AlH3(N(CH3)3) adsorbed on Al-terminated θ-CuAl2(001) precovered with 8.2 Cl per nm², 1.46 nm² cell | optB88-vdW//rev-vdW-DF2 (remark: the same calculation in rev-vdW-DF2 missed its lab check on clean surfaces; the surface itself rearranges) | adsorption energy (negative values indicate binding) -2.32 eV
Si(001)-(2×1), bare except at the reaction site, reaction GeH2* → Ge* + H2(g) (elimination from an adsorbed fragment; the group's H leaves with one of its own H atoms) bridging the two atoms of one dimer (Si and Si), 2.36 nm² cell | r2SCAN+rVV10 (remark: not checked against measurements) | reaction energy with products at infinite separation 1.00 eV
amorphous TiO₂ with 4.1×10¹⁴ OH/cm², reaction [C2H3O2]* + Hf(NMe2)4 → NMe2* + [C2H3O2]Hf(NMe2)3* (Hf(NMe2)4 = tetrakis(dimethylamido)hafnium) at a full inhibitor layer of acetic acid (bound by AcOH + OH* → C2H3O2* + H2O; 4.1 per nm²), 1.46 nm² cell, gas at 10 Pa | transition-state theory on r2SCAN+rVV10 (remark: not checked against measurements; a higher saddle may lie on the way; an unconfirmed saddle; in the adsorbed product the ligand only bridges to the surface; one patch of a glass that a learned potential made; with estimated vibrations) | common logarithm of the rate coefficient for the reverse process (per second) at 250 °C 9.2
Cu (Fm3̄m, No. 225), Ta_Cu + N_i defect complex, 108-site supercell, 4.11 Å apart, sharing 1 host neighbour, N beside 6 Cu | RPBE on rescaled r2SCAN geometries (remark: not checked against measurements; may not be converged with the k-mesh) | binding energy Eb (positive values indicate an attractive interaction) 0.041 eV
adsorbed SiBr(CH₃)₂ on Mo(110) | rev-vdW-DF2 (remark: some starts fell apart, so it may be short-lived) | shortest adsorbate-to-substrate Br–Mo bond distance 2.69 Å | longest C–Si bond in the adsorbed species 1.93 Å | internal Si-Br bond length of the adsorbate 2.66 Å
ZnEt2 adsorbed on Ge(100)-(2×1), with one OH and one H on each dimer, and every OH on the same side of the row, coverage 0.78 per nm², reacted: split into ZnC2H6O (with OH from the surface, on O) and C2H5 (on Ge), 1 Zn-C bond opened | ωB97M-V//r2SCAN+rVV10 (remark: not checked against measurements; other products may be lower) | ΔE_ads, reactive, from the gas phase (exothermic < 0) -1.61 eV
H-terminated Si₀.₅Ge₀.₅(100)-(2×1) (one H per dimer atom), band of the bend of SiH bonded to three Ge (2 modes per cell) at the reacting site before the step Si-H* + SiMe3(NMe2) → Si-SiMe3* + HNMe2, 1.2 nm² cell | rev-vdW-DF2 (remark: one random arrangement of the alloy) | intensity-weighted band centre (harmonic) 574 cm-1
isolated N⁰–Pb⁰ atom pair, lowest electronic state found, head-on collision, by centre-of-mass energy | scalar-relativistic LDA (remark: not checked against measurements) | internuclear separation at closest approach for E = 300 eV 0.699 Å | internuclear separation at closest approach for E = 1000 eV 0.4863 Å | internuclear separation at closest approach for E = 3000 eV 0.3248 Å
amorphous-phase InGaZnO₄, reaction Ga-O + HF → Ga-F + H-O of one molecule with one Ga-O bond, lowest found in a search over such bonds | rev-vdW-DF2 on r2SCAN+rVV10 geometries (remark: the same calculation in r2SCAN+rVV10 missed its lab check on reaction energies; a learned potential made the glass; the search is unsure in glasses with a metal; the attacked bond doesn't fully break) | reaction energy relative to the gas-phase molecule and the pristine glass (negative = exothermic) -1.05 eV
amorphous InGaZnO_x (In/Ga/Zn molar ratio 1/1/4), Zn atom (bonded to 4 O; 3.80 Å from the defect) at an O vacancy holding one H (charge +1; as H on metal; the missing O was bonded to 1 In and 3 Zn; nearest metals Zn at 1.9 Å, Zn at 1.9 Å, Zn at 1.9 Å, In at 2.4 Å and Zn at 3.4 Å) | r2SCAN (remark: such values missed their lab check; a learned potential made the glass) | ⁶⁷Zn quadrupolar coupling constant C_Q -13.5 MHz | electric-field-gradient (EFG) asymmetry η 0.62
amorphous-phase Al₂O₃, reaction Al-O + H2S → Al-SH + H-O of one molecule with one Al-O bond, at one 1.88 Å bond picked for a low transition state and for a low product, with the attacked Al bonded to 5 O, and the leaving O to 3 Al at angles of 94° and 131° to the bond, at the transition state | r2SCAN+rVV10 (remark: a learned potential made the glass; other bonds change too; the attacked bond doesn't fully break; a higher saddle may lie on the way) | magnitude of the imaginary frequency with all other glass atoms fixed 552 cm-1 | Al–O distance (attacked atom to leaving atom) 2.07 Å | interatomic distance from the attacked Al center to the S of the reacting molecule 2.72 Å | interatomic distance between the reacting molecule's S and the migrating H 1.56 Å | O···H distance (leaving atom to transferred atom) 1.30 Å
Al (Fm3̄m, No. 225), in compression along [110], other stresses relaxed | r2SCAN (remark: past the first instability in r2SCAN) | lowest elastic wave modulus when strained 14% in compression -3.8 GPa | lowest elastic wave modulus when strained 16% in compression -18.7 GPa | lowest elastic wave modulus when strained 25% in compression -84.2 GPa
an O vacancy in amorphous Ga-Zn oxide (Ga:Zn = 1:1), mean over sites | HSE06 (relaxed in HSE06) (remark: a learned potential made the glass; probably too shallow; leaves out levels buried in the valence band, so may be too shallow) | occupied KS defect level relative to the CBM, charge state 0 -2.15 eV
Yb-doped monoclinic Hf₀.₅Zr₀.₅O₂ (P21/c) with Yb on 12.5% of cation sites and charge-compensating vacancies on 3.12% of O sites, stress-free, one quasi-random Hf14Zr14Yb4O62 cell | LDA | one third of the trace of the static dielectric tensor at fixed strain 17.4 | smallest principal static relative permittivity, strain-clamped 14.8 | intermediate principal static dielectric constant at constant strain 17.9 | largest principal static dielectric constant at fixed strain 19.5
the gas-phase reaction CuCp(PEt3) → CuCp + PEt3 | a collision-limit estimate on PBE0-D3(BJ) (remark: not checked against measurements) | log10 of the upper limit to the high-pressure-limit rate constant (s⁻¹) at 200 °C -7.9 | log10 of the upper limit to the high-pressure-limit rate constant (s⁻¹) at 300 °C -3.3 | log10 of the upper limit to the high-pressure-limit rate constant (s⁻¹) at 400 °C -0.1
amorphous-phase GeO₂, reaction Ge-O + H2 → Ge-H + H-O of one molecule with one Ge-O bond, at one 1.76 Å bond picked as typical, with the attacked Ge bonded to 4 O, and the leaving O to 2 Ge at an angle of 126° to the bond, with the molecule beside it, before it reacts | r2SCAN+rVV10 (remark: a learned potential made the glass) | net atomic charge on the attacked Ge (Bader) 2.48 e | partial charge (Bader) on the leaving O -1.26 e | Bader charge of the molecule's attacking hydrogen 0.00 e | net Bader charge on the transferring H 0.00 e
Me3Ga on the clean (100) face of TiN, coverage 0.86 per nm², intact | r2SCAN+rVV10 (remark: this method missed its lab check) | E_ads (negative for stable adsorption) -1.57 eV
gaseous TeF3, name: tellurium trifluoride | ωB97M-V without VV10//ωB97X-D3(BJ) (remark: not checked against measurements) | static isotropic electronic polarizability α_iso 5.75 Å3
Ni(tmeda) adsorbed on Ni/Si-terminated NiSi(111), tmeda: tetramethylethylenediamine | rev-vdW-DF2 | shortest adsorbate-to-substrate Ni–Si bond distance 2.26 Å | minimum Ni-Ni bond length between adsorbate and surface 2.51 Å | shortest adsorbate-to-substrate N–Si bond distance 2.14 Å | longest C–N bond in the adsorbed species 1.51 Å | C–C bond length in the adsorbate 1.53 Å | internal Ni-N bond length of the adsorbate 2.06 Å
gaseous IrCp(NMe3)⁺, doublet, rearranged, cation of: (cyclopentadienyl)(trimethylamine)iridium | ωB97X-D3(BJ) | stockholder (Hirshfeld) charge on Ir 0.17 e | Hirshfeld Nα − Nβ for the Ir atom 0.66
the aqueous cleavage of the Si-B bond of SiH2(OH)-BH3⁻ (a cluster model of boron-doped silicon) by water, 3 further explicit waters, in pure water, an alternative to the lowest path found, direct path with no adduct | r2SCAN-D4/SMD//B3LYP-D4 (remark: this method missed its lab check) | largest free energy barrier at 25 °C measured from the reactants or any preceding minimum 117.5 kJ/mol
bare tungsten(110), HfCl4 adsorbed on a full inhibitor layer of p-toluidine (bound by toluidine → C7H8N* + ½ H2; 2.0 per nm²), less one molecule per cell,, 1.48 nm² cell | optB88-vdW//r2SCAN+rVV10 (remark: not checked against measurements) | adsorption energy of the intact molecule, negative when bound -3.23 eV
gas-phase ligand-exchange reaction Al(CH₃)₂Cl + BH₃ → AlH(CH₃)Cl + BH₂CH₃ | collision-limit rate theory on ωB97M-V//ωB97X-D3(BJ) (remark: not checked against measurements; no saddle was found, and the real rate may be far lower; the pair may be trapped as a complex) | log10 k∞ at 100 °C (upper limit, k∞ in cm³ molecule⁻¹ s⁻¹) -9.2 | log10 k∞ at 200 °C (upper limit, k∞ in cm³ molecule⁻¹ s⁻¹) -9.2 | log10 k∞ at 300 °C (upper limit, k∞ in cm³ molecule⁻¹ s⁻¹) -9.1 | log10 k∞ at 400 °C (upper limit, k∞ in cm³ molecule⁻¹ s⁻¹) -9.1
freestanding Hf₀.₅Zr₀.₅O₂ membrane with (100) faces and 6 cation layers, derived from the monoclinic P21/c polymorph, Hf and Zr in alternate planes, at +3% biaxial strain, bare | one-shot HSE06 on r2SCAN+rVV10 orbitals and geometries (remark: not checked against measurements; the k-mesh can miss a band edge) | electron affinity from the bulk CBM, averaged over both surfaces 3.29 eV
amorphous SiO2 with 4.1 OH per nm², reaction O-H* + Si(nPr)Cl3 → O-SiCl3* + C3H8 (first ligand exchange), 1.45 nm² cell | transition-state theory on rev-vdW-DF2//r2SCAN+rVV10 (remark: r2SCAN+rVV10 missed its lab check on barriers; one patch of a glass that a learned potential made) | lg(r/s⁻¹) per free surface site, gas → TS, 1 Torr, 100 °C -18.2 | lg(r/s⁻¹) per free surface site, gas → TS, 1 Torr, 200 °C -14.5 | lg(r/s⁻¹) per free surface site, gas → TS, 1 Torr, 300 °C -12.1 | lg(r/s⁻¹) per free surface site, gas → TS, 1 Torr, 400 °C -10.4 | log10[k(100 °C)/s⁻¹], starting from the adsorbed state -14.2 | log10[k(200 °C)/s⁻¹], starting from the adsorbed state -8.7
GeAsSe (Pnna, No. 52), nickel at an interstitial site (Niᵢ) | HSE06 (remark: a lower state may be missing; a further charge may be stable; this method missed its lab check) | lower limit of the stable charge states 0.00 e
4H-SiC (P6₃mc, No. 186), aluminum-for-silicon substitution paired with a vacancy on the carbon sublattice (Al_Si–V_C), 4H polytype, charge -2, spin 1/2, on the hexagonal site of Si and the quasi-cubic site of C, about Cs symmetry, nucleus: Al with 3 C at 2.05 to 2.11 Å and 1 Si at 2.64 Å, part of the defect, 2.74 Å from the atom with the most spin | r2SCAN on HSE06 geometries | aluminum-27 nuclear quadrupole coupling eQV_zz/h 8.37 MHz | Voronoi spin population of the atom 0.093 electrons
freestanding (001)-oriented HfO₂ thin film 6 cation layers thick, cut from the ferroelectric orthorhombic Pca2_1 phase, polar axis c, 1×2 cell, with 3 × (F⁻ added on the positive face and O replaced by F on the negative face) per 52 Å² cell | r2SCAN+rVV10 (remark: not checked against measurements; it may have no barrier to the lower form; only metastable) | percent change in the distance between cation planes 1 and 2 with respect to the bulk (counting from the positively polarized surface) -0.2 % | percent change in the distance between cation planes 2 and 3 with respect to the bulk (counting from the positively polarized surface) 0.2 % | percent change in the distance between cation planes 3 and 4 with respect to the bulk (counting from the positively polarized surface) 0.2 % | percent change in the distance between cation planes 4 and 5 with respect to the bulk (counting from the positively polarized surface) 0.5 % | percent change in the distance between cation planes 5 and 6 with respect to the bulk (counting from the positively polarized surface) -0.3 %
RuAl (Pm-3m), S trapped at a vacancy of Al, S next to 8 Ru and 6 Al | r2SCAN | lowest of the three local vibrational mode energies of S (host atoms fixed) 26 meV | S vibrational energy ħω (middle of three modes, frozen host lattice) 26 meV | vibrational quantum hν of S in a rigid host (stiffest of three modes) 26 meV
bare C54-TiSi2(001), F atom (bonded to Ti of the surface) of adsorbed atomic F, coverage 0.64 per nm² | PBEsol ΔSCF on r2SCAN+rVV10 geometries (remark: its lab check passed, but had no case like this; the thin slab distorts; the surface is metastable, as it has a lower form) | F 1s XPS peak position on a Fermi-referenced binding-energy scale calibrated with one measured line 683.84 eV
reconstructed bare β-Si₃N₄(0001) after substitution of Cl for N (4.0 N sites per nm², 3 Cl per site), 1.50 nm² cell | RPBE//r2SCAN+rVV10 (remark: a rebuilt layer, which a real surface needn't reach) | vacuum-level shift ΔE_vac from the unmodified surface, with the slab-interior potential as reference 0.80 eV
β-Ga2O3 (C2/m), As on Ga's site, in its lowest form at each charge | HSE06 (remark: its two charges lie on unlike sites or axes; not checked against measurements) | defect level E(+2/0) − Ev, hydrostatic strain with ΔV/V₀ = -1.5% 3.193 eV | defect level E(+2/0) − Ev, hydrostatic strain with ΔV/V₀ = +1.5% 3.064 eV | (+2/0) charge transition level above the VBM at -2% biaxial strain in the (001) plane 3.254 eV | (+2/0) charge transition level above the VBM at +2% biaxial strain in the (001) plane 2.912 eV | (+2/0) charge transition level above the VBM at -1% strain under uniaxial stress along [100] 3.143 eV | (+2/0) charge transition level above the VBM at +1% strain under uniaxial stress along [100] 3.113 eV